Simulation summary

r2SCAN+rVV10 gives monoclinic rubidium molybdate (20$\bar{1}$) a surface energy of 0.30 J/m². r2SCAN+rVV10 gives rhombohedral Sn$_{2}$K$_{2}$O$_{3}$ (01$\bar{1}$5) a surface energy of 0.59 J/m².